Calculated properties

At the r2SCANh level, K15N16O16ClF32 (space group P1, triclinic) shows an average volume per atom of 15.9 Å^3/atom.

At the GGA-PBEsol level, Ti19Ge4N16 (space group R-3m, rhombohedral) shows a crystal density of 5.78 g/cm3, an energy above the convex hull of competing phases of 13 meV/atom and a DOS at the Fermi level of 0.46 per eV per atom.

According to HSE, CuInZrSe2S (space group P-3m1, trigonal) has a calculated energy gap of 0.00 eV.

According to r2SCAN+rVV10, Cs5As3O10 (space group C2, monoclinic) has a shear modulus of 11 GPa and a Young's modulus of 30 GPa.

At the r²SCAN level, Ti7B4C5 (space group R-3m, rhombohedral) shows an average volume per atom of 9.5 Å^3/atom.

According to r²SCAN, KSc5O2 (space group P-6m2) has a shear modulus of 46 GPa and a Young's modulus of 114 GPa.

At the r²SCAN level, Rb3Ac2AuS4 (space group P21/m, monoclinic) shows an enthalpy of formation of -1.79 eV atom⁻¹.

At the HSE level, Zn4PS2I (space group I-42m) shows a calculated direct band gap of 2.34 eV and a calculated SOC-corrected band gap of 2.23 eV.

According to r²SCAN, NaPt2Cu3 (space group Cmmm, orthorhombic) has a crystal density of 10.63 g/cm3, a cohesive energy of 4.16 eV atom⁻¹ and a DOS at the Fermi level of 0.446 per eV per atom.

At the r²SCAN level, the (010) face of CsCuHfSe2S (space group Cmcm, orthorhombic) shows an ionisation energy of 1.61 eV.

According to r2SCANh, CdAl31As31Po (space group R3m, rhombohedral) has a calculated energy gap of 1.95 eV.

According to r²SCAN, SrPbAl4O2(BO3)4 (space group P-1) has a bulk modulus B_0 of 57 GPa.